Q: What does DD-r2SCANH give for a neutral Fe_Ca center in monoclinic CaFeTaO5 in C2/c, No. 15 (32-atom cell)?
A: The calculated energy gap between occupied and unoccupied states is 1.986 eV, the total spin moment m_s of the cell is 4 μB and the maximum spin magnetic moment on a single atom is 4.140 μB.